According to rev-vdW-DF2, Ru(dmbd)(CO) adsorbed on Al/Ru-terminated RuAl(110) (dmbd: 2,3-dimethylbutadiene) has a shortest interfacial Ru–Al bond, adsorbate Ru to surface Al of 2.54 Å, a shortest ruthenium-ruthenium bond from adsorbate to surface of 2.70 Å, a shortest interfacial C–Ru bond, adsorbate C to surface Ru of 2.03 Å, a shortest interfacial C–Al bond, adsorbate C to surface Al of 2.52 Å, a shortest interfacial O–Ru bond, adsorbate O to surface Ru of 2.24 Å and a d<sub>max</sub>(Ru-C) within the adsorbate of 2.21 Å.